First-principles data

Formula  Symmetry  System  Functional  Remark  Solute–vacancy binding enthalpy at 0 K (positive when the pair is bound) [eV]
RuTi  Pm-3m  Na migration by the vacancy mechanism, on Ru's site, paired with a vacancy of Ru  RPBE on r2SCAN geometries  not checked against measurements  0.05